First-principles data

## wurtzite GaN, substitutional Rh on the Ga site (RhGa), charge +1, spin 1/2, about C1 symmetry, nucleus: Ga with 4 N at 1.93 to 1.94 Å, 3.27 Å from the atom with the most spin
DFT-HSE06 results
remark: the isotropic part lacks core polarization
⁶⁹Ga isotropic hyperfine coupling: 18.3 MHz
⁶⁹Ga anisotropic hyperfine parameter b (A∥ = a + 2b): 3.96 MHz

## beta-Ga₂O₃ (C2/m), complex formed by substitutional F on the O site and substitutional Li on the Ga site (FO–LiGa), charge 0, spin 1/2, on the Ga site with 4 O at a mean 1.84 Å and the O site with 3 Ga at a mean 1.91 Å, about C1 symmetry, nucleus: Ga with 4 O at 1.82 to 1.89 Å, 1.89 Å from the atom with the most spin
DFT-HSE06 results
remark: the isotropic part lacks core polarization
⁶⁹Ga isotropic hyperfine coupling: -81.2 MHz
⁶⁹Ga anisotropic hyperfine parameter b (A∥ = a + 2b): 1.35 MHz